DFT results

With DD-RSH-CAM, we obtain for interstitial Mo in Al7BN8 (Cm) (an ordered alloy) a distance from the Mo atom to its nearest neighbour, B (charge -2) of 1.86 Å and a distance from the Mo atom to its nearest neighbour, B (charge -3) of 1.89 Å.